Simulation summary

monoclinic WP₂ [C2/m, no. 12], Y incorporated on the W sublattice, 1 in 12
functional: HSE06
density of states within about 0.4 eV of the Fermi level: 0.212 states/eV per atom

trigonal BaVAsO₆ [P312, no. 149], (112̄0)-oriented surface, 5.0 Å film
functional: HSE06
electron affinity: 4.07 eV

hexagonal Sr₇H₁₂Br₂ [P6̄, no. 174], S incorporated on the Br sublattice (15-fold site), 1 in 6
functional: r2SCAN
theoretical widest gap near the Fermi level: 4.154 eV
theoretical gap between filled and empty levels: 0.000 eV

trigonal VTaNbC₃ [P3m1, no. 156], neutral Ta on the Nb site (site 2 of 2), 48-atom cell
functional: r2SCAN
mean outward shift of the defect site's first shell of neighbours: -0.013 Å

MoPt2-type WPt₂, Sn incorporated on the Pt sublattice, 1 in 18
functional: r2SCAN-L
remark: doubtful: it includes the strain energy of another functional's geometry
substitution energy: 1.83 eV

rhombohedral RuIrNi₂Al₄ [R3̄m, no. 166]
functional: PBEsol
lowest optical phonon at the zone centre (negative if imaginary): 104.7 cm⁻¹

rhombohedral BaSrNCl [R3m, no. 160], (112̄0)-oriented surface, 3.9 Å film
functional: PBEsol
electron affinity: 1.42 eV

tetragonal BaRh₂Ge₂ [I4/mmm, no. 139], (101)-oriented surface, 7.9 Å film
functional: r2SCAN
work function: 3.91 eV

trigonal Rh₅Co₇ [P3m1, no. 156]
functional: PET-OMat-S (machine-learned potential)
formation energy: 0.05 eV per atom

tetragonal Ca₂Zn₇Al [P4̄m2, no. 115], La incorporated on the Ca sublattice, 1 in 8
functional: r2SCAN+SOC
density of states within about 0.4 eV of the Fermi level: 0.415 states/eV per atom

triclinic SbTeSe [P1̄, no. 2]
functional: PBEsol
remark: doubtful: the k-mesh, or the interpolation on it, may be too coarse
lattice constant a: 4.103 Å
lattice constant b: 6.774 Å
lattice constant c: 7.186 Å
density: 6.321 g/cm³

trigonal K₂NbCl₆ [P3̄m1, no. 164], (0001)-oriented surface, 11.3 Å film
functional: PBEsol+DMFT
largest lasting moment of a d shell in the paramagnet: 0.917 μB
largest instantaneous moment of a d shell: 1.594 μB